First-principles data

Q: What does RPBE on r²SCAN geometries give for substitutional Zn on the Ta site in amorphous Ta75Si25 (sample mean, one value per site) (remark: not checked against measurements; a learned potential made the glass; some hops end in hardly any well; sites were chosen for an easy hop of the host's atom)?
A: The migration barrier into a neighboring Ta vacancy is 0.23 eV and the vacancy-mechanism activation energy referenced to Ta self-diffusion, ΔEm − Eb with Eb positive for attraction is -0.41 eV.

Task: estimate the RPBE on r²SCAN geometries result for substitutional B on the Ta site in amorphous Ta50N32O18 (sample mean, one value per site) (remark: not checked against measurements; a learned potential made the glass; only 2 sites gave a value; sites were chosen for an easy hop of the host's atom).
Answer: migration barrier into a neighboring Ta vacancy 1.28 eV

Task: estimate the RPBE on r²SCAN geometries result for substitutional In on the Ta site in amorphous Ta75Si25 (sample mean, one value per site) (remark: not checked against measurements; a learned potential made the glass; only 1 site gave a value; sites were chosen for an easy hop of the host's atom).
Answer: migration barrier into a neighboring Ta vacancy 0.15 eV and vacancy-mechanism activation energy referenced to Ta self-diffusion, ΔEm − Eb with Eb positive for attraction -0.76 eV

Task: estimate the RPBE on r²SCAN geometries result for Bi on Ta's site in amorphous Ta50N32O18 (mean over sites) (remark: not checked against measurements; a learned potential made the glass; some hops end in hardly any well; only 2 sites gave a value; sites were chosen for an easy hop of the host's atom).
Answer: migration barrier into a neighboring Ta vacancy 0.85 eV

Q: What does PBEsol on r²SCAN geometries give for substitutional P on the Ta site in amorphous Ta40W35Si25 (sample mean, one value per site) (remark: not checked against measurements; a learned potential made the glass; only 1 site gave a value; sites were chosen for an easy hop of the host's atom)?
A: The migration barrier into a neighboring Ta vacancy is 0.26 eV.

Task: estimate the r²SCAN result for substitutional Pd on the Ta site in amorphous Ta50N32O18 (sample mean, one value per site) (remark: not checked against measurements; a learned potential made the glass; some hops end in hardly any well; sites were chosen for an easy hop of the host's atom).
Answer: migration barrier into a neighboring Ta vacancy 1.93 eV